Calculated properties

According to MS2, PbSnSeTe (No. 119) (remark: doubtful: it includes the strain energy of another functional's geometry) has an alloy formation enthalpy from the P4/mmm parent compounds Pb2SeTe and Sn2SeTe of 4.826 meV/atom.